Within r2SCAN+rVV10 on r2SCAN geometries, an extra Y atom in hydrogenated amorphous silicon nitride (SiN:H) with 20% H (charge +1, mean over cells) (remark: not checked against measurements; the glass is a bond-switching model; a lower path may be missing) is found to have a diffusion barrier for 10 Å of travel starting at the global-minimum site of 4.00 eV.
an extra sodium atom in porous organosilicate glass (SiCOH) with a 2:3 methyl-to-Si ratio (charge q = +1, average of all cells) was studied in PBEsol on r2SCAN geometries (remark: not checked against measurements; the glass is a bond-switching model; a saddle is unconfirmed), where its diffusion barrier for 10 Å of travel starting at the global-minimum site equals 0.63 eV.